Formula, Space group, System, Functional, Result
MgSnAsSb, R3m, -, HSE06, me* 0.06 m_e
ZnPb3Te4, R3m, -, LDA, calculated Eg (direct) 1.056 eV
Sr2CuO2Cl, R-3m, on the lattice of Sr2CuO2Br, PBEsol, calculated band gap 2.2 eV
Sr2Zn4AlGaGe2, Amm2, -, PET-OMAD-S (machine-learned potential), average volume per atom 20 A^3/atom